Simulation summary

BaSrZr₂O₆ in R3m, under an applied pressure of 15 GPa; DFT (PBEsol); unit cell dimension a: 5.728 angstrom; unit cell dimension c: 14.03 angstrom; mass per unit volume: 6.290 g/cc; volume change: -7.626 %